{"compound": "hydroxylated α-cristobalite SiO2(101) (single silanols, 4.9 OH/nm²)", "system": "band of the O-H stretch of hydrogen-bonded OH bonded to Si (one mode per cell) at the reacting site after the step O-H* + Hf(MeCp)2Me(OMe) → O-Hf(MeCp)Me(OMe)* + MeCpH, lateral cell size 1.6 nm²", "method": "rev-vdW-DF2", "remark": "the product may have lower forms", "avg. bond length (stretching bonds) [Å]": 0.999}